| Formula | Space group | Case | Functional | Remark | Result |
|---|---|---|---|---|---|
| luzonite Ga0.75Al0.25As | No. 215 | Hf-for-Ga substitution, an ordered alloy | HSE06 hybrid DFT | this method missed its lab check on levels | zero-phonon line (ZPL) for hole capture at q = 0 1.35 eV; Franck-Condon shift dFC for capture of a hole by a center of charge 0 0.09 eV; peak photon energy emitted if hole capture by the 0 charge state is radiative 1.26 eV; emission bandwidth at 300 K for hole capture by a center of charge 0 0.16 eV |
| zinc-blende CdTe | No. 216 | Ta-for-Cd substitution | r²SCAN+rVV10 with HSE06 band edges | - | zero-phonon energy for electron capture at a centre of charge +2 1.11 eV; reorganisation energy λ for electron capture by a centre of charge +2 0.23 eV; average phonon energy for electron capture in charge state +2 17 meV; lower limit of the Huang-Rhys parameter for electron capture at q = +2 13.8; classical energy barrier to non-radiative electron capture by the defect in charge state +2 0.86 eV; emission bandwidth at 300 K for electron capture by a center of charge +2 0.26 eV |
| cubic AlP | - | Pt-for-Al substitution | DD-RSH-CAM | - | zero-phonon line (ZPL) for hole capture at q = -1 1.29 eV; Franck-Condon shift dFC for capture of a hole by a center of charge -1 0.21 eV; mean energy of the phonons coupled to hole capture by a centre of charge -1 45 meV; lower-bound estimate of the Huang–Rhys parameter S for hole trapping in charge state -1 4.7; classical activation energy for non-radiative capture of a hole by the defect with charge -1 1.36 eV; peak photon energy emitted if hole capture by the -1 charge state is radiative 1.08 eV |
| MgAl2O4 spinel | Fd-3m | Mn on Mg's site | r²SCAN with HSE06 band edges | this method missed its lab check on levels | zero-phonon energy for electron capture at a centre of charge +1 4.76 eV; reorganisation energy λ for electron capture by a centre of charge +1 1.45 eV; average phonon energy for electron capture in charge state +1 85 meV; lower limit of the Huang-Rhys parameter for electron capture at q = +1 17.0; classical energy barrier to non-radiative electron capture by the defect in charge state +1 1.89 eV; emission bandwidth at 300 K for electron capture by a center of charge +1 0.86 eV |
| ordered Mg0.125Zn0.875Se | No. 216 | C-for-Mg substitution, an ordered alloy | DD-RSH-CAM | - | zero-phonon energy for electron capture at a centre of charge +2 1.91 eV; reorganisation energy λ for electron capture by a centre of charge +2 0.72 eV; average phonon energy for electron capture in charge state +2 19 meV; lower limit of the Huang-Rhys parameter for electron capture at q = +2 37.6; classical energy barrier to non-radiative electron capture by the defect in charge state +2 0.49 eV; peak emission energy Eem for electron capture at charge +2 (if radiative) 1.19 eV |
| rhombohedral YOF | No. 166 | Rh-for-Y substitution | r²SCAN with HSE06 band edges | - | zero-phonon energy for electron capture at a centre of charge 0 3.72 eV; reorganisation energy λ for electron capture by a centre of charge 0 1.86 eV; average phonon energy for electron capture in charge state 0 44 meV; classical energy barrier to non-radiative electron capture by the defect in charge state 0 0.47 eV; emission bandwidth at 300 K for electron capture by a center of charge 0 0.81 eV |
| GaSb-I | - | Ir-for-Ga substitution | r²SCAN+rVV10 with HSE06 band edges | an unsure finite-size correction | zero-phonon line (ZPL) for hole capture at q = -1 0.62 eV; Franck-Condon shift dFC for capture of a hole by a center of charge -1 0.09 eV; mean energy of the phonons coupled to hole capture by a centre of charge -1 18 meV; lower-bound estimate of the Huang–Rhys parameter S for hole trapping in charge state -1 4.9; classical activation energy for non-radiative capture of a hole by the defect with charge -1 0.77 eV; emission bandwidth at 300 K for hole capture by a center of charge -1 0.16 eV |
| wurtzite CdS | No. 186 | interstitial Pt | r²SCAN+rVV10 with HSE06 band edges | a lower state may be missing | zero-phonon energy for electron capture at a centre of charge +1 1.36 eV; reorganisation energy λ for electron capture by a centre of charge +1 0.31 eV; average phonon energy for electron capture in charge state +1 31 meV; lower limit of the Huang-Rhys parameter for electron capture at q = +1 10.0; classical energy barrier to non-radiative electron capture by the defect in charge state +1 0.87 eV; emission bandwidth at 300 K for electron capture by a center of charge +1 0.32 eV |
| B-Ta2O5 | No. 15 | Fe-for-Ta substitution | HSE06 hybrid DFT | this method missed its lab check on levels | zero-phonon energy for electron capture at a centre of charge -1 3.61 eV; reorganisation energy λ for electron capture by a centre of charge -1 1.58 eV; average phonon energy for electron capture in charge state -1 51 meV; lower limit of the Huang-Rhys parameter for electron capture at q = -1 31.4; classical energy barrier to non-radiative electron capture by the defect in charge state -1 0.65 eV; peak emission energy Eem for electron capture at charge -1 (if radiative) 2.03 eV |
| ordered Ga0.25Al0.75P | No. 215 | Rh-for-Al substitution, an ordered alloy | r²SCAN with HSE06 band edges | - | zero-phonon line (ZPL) for hole capture at q = -1 1.36 eV; Franck-Condon shift dFC for capture of a hole by a center of charge -1 0.19 eV; mean energy of the phonons coupled to hole capture by a centre of charge -1 34 meV; lower-bound estimate of the Huang–Rhys parameter S for hole trapping in charge state -1 5.6; classical activation energy for non-radiative capture of a hole by the defect with charge -1 1.77 eV; emission bandwidth at 300 K for hole capture by a center of charge -1 0.25 eV |
| cubic La2O3 | No. 206 | N-for-O substitution | DD-RSH-CAM | this method missed its lab check on levels | zero-phonon line (ZPL) for hole capture at q = -1 3.31 eV; Franck-Condon shift dFC for capture of a hole by a center of charge -1 1.06 eV; mean energy of the phonons coupled to hole capture by a centre of charge -1 46 meV; lower-bound estimate of the Huang–Rhys parameter S for hole trapping in charge state -1 23.1; classical activation energy for non-radiative capture of a hole by the defect with charge -1 1.19 eV; peak photon energy emitted if hole capture by the -1 charge state is radiative 2.25 eV |
| ordered Mg0.25Zn0.75Se | No. 215 | Rh-for-Mg substitution, an ordered alloy | HSE06 hybrid DFT | - | zero-phonon line (ZPL) for hole capture at q = -1 2.07 eV; Franck-Condon shift dFC for capture of a hole by a center of charge -1 0.37 eV; mean energy of the phonons coupled to hole capture by a centre of charge -1 18 meV; lower-bound estimate of the Huang–Rhys parameter S for hole trapping in charge state -1 20.7; classical activation energy for non-radiative capture of a hole by the defect with charge -1 1.95 eV; peak photon energy emitted if hole capture by the -1 charge state is radiative 1.70 eV |